Simulation summary

At the r2SCAN level, AgO (P2_1/c, #14) (at 600 K) shows a cubic forces at classical thermal displacements percent of harmonic of 26, a four phonon percent of heat carrying phonons scattering of 23 and a tunnelling percent of conductivity of 9.
According to r2SCAN+rVV10, CsRbWS4 (P2_1/m, #11) (at 300 K) has a cubic forces at classical thermal displacements percent of harmonic of 18, a four phonon percent of heat carrying phonons scattering of 17 and a tunnelling percent of conductivity of 21.
At the r2SCAN level, AgSbO3 (C2/m, #12) (at 600 K) shows a cubic forces at classical thermal displacements percent of harmonic of 21, a four phonon percent of heat carrying phonons scattering of 25 and a tunnelling percent of conductivity of 25.
At the r2SCAN level, half-Heusler TaPtGa (at 300 K) shows a cubic forces at classical thermal displacements percent of harmonic of 13, a four phonon percent of heat carrying phonons scattering of 5 and a tunnelling percent of conductivity of 1.
According to r2SCAN+U, Sr3MnTi2O9 (P-3m1, #164) (at 600 K) has a cubic forces at classical thermal displacements percent of harmonic of 18, a four phonon percent of heat carrying phonons scattering of 23 and a tunnelling percent of conductivity of 32.
According to r2SCAN, AgIrF5 (C2/c, #15) (at 300 K) has a cubic forces at classical thermal displacements percent of harmonic of 18, a four phonon percent of heat carrying phonons scattering of 27 and a tunnelling percent of conductivity of 26.
At the r2SCAN+rVV10 level, Ni2PtS6 (C2/m, #12) (at 300 K) shows a cubic forces at classical thermal displacements percent of harmonic of 15, a four phonon percent of heat carrying phonons scattering of 5 and a tunnelling percent of conductivity of 0.00.
At the r2SCAN+rVV10 level, BiSiTe3 (P-31m) (at 300 K) shows a cubic forces at classical thermal displacements percent of harmonic of 19, a four phonon percent of heat carrying phonons scattering of 8 and a tunnelling percent of conductivity of 3.
According to r2SCAN, Sc5Ge3 (P6_3/mcm, #193) (at 300 K) has a cubic forces at classical thermal displacements percent of harmonic of 15, a four phonon percent of heat carrying phonons scattering of 8 and a tunnelling percent of conductivity of 4.
According to r2SCAN+rVV10, Rb2LiVS4 (Fddd, #70) (at 300 K) has a cubic forces at classical thermal displacements percent of harmonic of 20, a four phonon percent of heat carrying phonons scattering of 27 and a tunnelling percent of conductivity of 27.
According to r2SCAN, Pd3S (Cmcm, #63) (at 300 K) has a cubic forces at classical thermal displacements percent of harmonic of 23, a four phonon percent of heat carrying phonons scattering of 11 and a tunnelling percent of conductivity of 7.
At the r2SCAN level, LaSb3O9 (Cmcm, #63) (at 300 K) shows a cubic forces at classical thermal displacements percent of harmonic of 13, a four phonon percent of heat carrying phonons scattering of 6 and a tunnelling percent of conductivity of 5.
According to r2SCAN, CuAl2Cr3Se8 (R3m, #160) (at 300 K) has a cubic forces at classical thermal displacements percent of harmonic of 17, a four phonon percent of heat carrying phonons scattering of 5 and a tunnelling percent of conductivity of 2.
At the r2SCAN level, L12 TaRh3 (at 300 K) shows a cubic forces at classical thermal displacements percent of harmonic of 13, a four phonon percent of heat carrying phonons scattering of 18 and a tunnelling percent of conductivity of 1.
At the r2SCAN+rVV10 level, AgSbS2 (Pnma, #62) (at 300 K) shows a cubic forces at classical thermal displacements percent of harmonic of 22, a four phonon percent of heat carrying phonons scattering of 21 and a tunnelling percent of conductivity of 27.
At the r2SCAN+rVV10 level, Bi4Te3S3 (R3m) (at 300 K) shows a cubic forces at classical thermal displacements percent of harmonic of 19, a four phonon percent of heat carrying phonons scattering of 10 and a tunnelling percent of conductivity of 12.
According to r2SCAN, SrSe2O5 (P-1, #2) (at 300 K) has a cubic forces at classical thermal displacements percent of harmonic of 16, a four phonon percent of heat carrying phonons scattering of 11 and a tunnelling percent of conductivity of 21.
According to r2SCAN+rVV10, BaSn2S5 (Pccn, #56) (at 300 K) has a cubic forces at classical thermal displacements percent of harmonic of 18, a four phonon percent of heat carrying phonons scattering of 7 and a tunnelling percent of conductivity of 11.
At the r2SCAN level, marcasite-type RuN2 (at 300 K) shows a cubic forces at classical thermal displacements percent of harmonic of 15, a four phonon percent of heat carrying phonons scattering of 5 and a tunnelling percent of conductivity of 0.00.
According to r2SCAN, BaSrAg2Se2F2 (P4mm) (at 300 K) has a cubic forces at classical thermal displacements percent of harmonic of 24, a four phonon percent of heat carrying phonons scattering of 25 and a tunnelling percent of conductivity of 16.
At the r2SCAN level, Sr4GaTaO8 (Cmmm, #65) (at 300 K) shows a cubic forces at classical thermal displacements percent of harmonic of 15, a four phonon percent of heat carrying phonons scattering of 18 and a tunnelling percent of conductivity of 15.
According to r2SCAN, Ba2Cu2GaF12 (P-1) (at 300 K) has a cubic forces at classical thermal displacements percent of harmonic of 21, a four phonon percent of heat carrying phonons scattering of 8 and a tunnelling percent of conductivity of 22.
At the r2SCAN+rVV10 level, Sc4Te5Se (C2/m) (at 600 K) shows a cubic forces at classical thermal displacements percent of harmonic of 29, a four phonon percent of heat carrying phonons scattering of 13 and a tunnelling percent of conductivity of 12.
According to r2SCAN+rVV10, Cs3In2Cl9 (R-3c, #167) (at 300 K) has a cubic forces at classical thermal displacements percent of harmonic of 24, a four phonon percent of heat carrying phonons scattering of 14 and a tunnelling percent of conductivity of 25.
At the r2SCAN+rVV10 level, MnPtS4 (C2/m) (at 600 K) shows a cubic forces at classical thermal displacements percent of harmonic of 22, a four phonon percent of heat carrying phonons scattering of 12 and a tunnelling percent of conductivity of 1.
At the r2SCAN+rVV10 level, ordered Hg0.25Cd0.75Se (P-43m, #215) (at 300 K) shows a cubic forces at classical thermal displacements percent of harmonic of 25, a four phonon percent of heat carrying phonons scattering of 48 and a tunnelling percent of conductivity of 9.
According to r2SCAN, Ca4TiN4 (P-1) (at 600 K) has a cubic forces at classical thermal displacements percent of harmonic of 20, a four phonon percent of heat carrying phonons scattering of 13 and a tunnelling percent of conductivity of 29.
At the r2SCAN level, CaAs2O6 (P-31m, #162) (at 600 K) shows a cubic forces at classical thermal displacements percent of harmonic of 15, a four phonon percent of heat carrying phonons scattering of 7 and a tunnelling percent of conductivity of 6.
At the r2SCAN+U level, CaMg6NiO8 (P4/mmm) (at 300 K) shows a cubic forces at classical thermal displacements percent of harmonic of 13 and a four phonon percent of heat carrying phonons scattering of 7.
According to r2SCAN, La2PdO4 (P4/ncc) (at 300 K) has a cubic forces at classical thermal displacements percent of harmonic of 18, a four phonon percent of heat carrying phonons scattering of 3 and a tunnelling percent of conductivity of 5.
At the r2SCAN+U level, WOF3 (P2_12_12_1, #19) (at 300 K) shows a cubic forces at classical thermal displacements percent of harmonic of 18, a four phonon percent of heat carrying phonons scattering of 13 and a tunnelling percent of conductivity of 10.
According to r2SCAN, La6WO12 (R-3, #148) (at 300 K) has a cubic forces at classical thermal displacements percent of harmonic of 15, a four phonon percent of heat carrying phonons scattering of 6 and a tunnelling percent of conductivity of 12.